Computed values

## wurtzite AlN in #186, defect pair of Mg incorporated on the Al sublattice and H at an interstitial site (Mg_Al–H_i), charge -1, spin 1/2, about Cs symmetry, nucleus: N with 4 Al at 1.89 to 1.92 Å, 2.32 Å from the atom with the most spin
DD-PBE0 on HSE06 geometries results
remark: this charge is never the stable one
a_iso(¹⁴N): 8.73 MHz
¹⁴N anisotropic hyperfine constant b (A∥ = a + 2b): 2.95 MHz
¹⁴N NQCC: 0.04 MHz
Voronoi spin population of the atom: 0.053 electrons

## α-GaN, defect pair of Cd incorporated on the Ga sublattice and H at an interstitial site (Cd_Ga–H_i), charge 0, atom: N with 1 H at 1.03 Å, 3 Ga at 1.99 to 2.00 Å and 1 Cd at 2.36 Å, 1.0 Å from the defect
r2SCAN ΔSCF results
remark: such values missed their lab check
N 1s core-level shift relative to the perfect crystal: 0.93 eV
initial-state term of ΔEB(N 1s) (defective minus perfect crystal): 0.61 eV
final-state term of the N 1s CLS (referenced to the defect-free bulk): 0.32 eV

## α-cristobalite SiO2(101) surface with 4.9 single silanol groups per nm², band of the O-H stretch of OH bonded to Si (one mode per cell) at the reacting site before the step O-MoOCl3* + NH3 → O-MoOCl2(NH2)* + HCl (earlier: MoOCl4 binds at O-H and loses Cl as HCl), simulation cell of 1.6 nm²
DFT-PBEsol results
average length of the stretching bonds: 0.973 Å

## single hafnium adatom at the B-type step edge, with its triangular microfacet, on rhodium (111)
transition-state theory on RPBE with PBEsol's prefactor results
remark: the same calculation in r2SCAN+rVV10 missed its lab check on barriers; the prefactor is assumed, and may be tenfold off
rate constant k(25 °C) per path for descent of the step by the exchange mechanism: 1.1e+08 s⁻¹
rate constant k(100 °C) per path for descent of the step by the exchange mechanism: 7.9e+08 s⁻¹
rate constant k(250 °C) per path for descent of the step by the exchange mechanism: 7.2e+09 s⁻¹
rate constant k(400 °C) per path for descent of the step by the exchange mechanism: 2.5e+10 s⁻¹

## hexagonal Zr in #194, (11-20) slab, slab t = 16.2 Å, (1×1) relaxed, layer spacing at cut d = 1.62 Å, Zr site 1.50 Å below top atom
DFT-r2SCAN results
remark: r2SCAN probably overstates the clean faces' magnetism
outward displacement from the ideal bulk position: -0.04 Å
in-plane displacement from the bulk position: 0.04 Å
minimum Zr-Zr distance: 3.031 Å

## bulk ZnF2 in P42/mnm, etch reaction ZnF2(s) + 2 PMe3(g) → ZnF2(PMe3)2(g)
ωB97M-V//r2SCAN+rVV10 results
remark: only r2SCAN+rVV10 has a lab check's verdict
overall ΔE per removed atom: 0.89 eV

## the reaction SiCl3CH2CHCH2* → SiCl2CH2CHCH2* + Cl* on Co/Si-terminated CoSi2(110)
RPBE//rev-vdW-DF2 results
activation energy from the adsorbed reactant: 0.71 eV
ETS relative to the gas-phase reactant: 0.69 eV

## C substituting for O near the a-HfO2/a-InGaZnO4 interface, 6.7 angstroms inside the InGaZnO4 (amorphous) from interface 1
DFT-HSE06 results
remark: one site in one model; shallow levels aren't counted; includes a wider rearrangement of the stack
stable charge q between the valence and conduction band edges of a-InGaZnO4: 6 e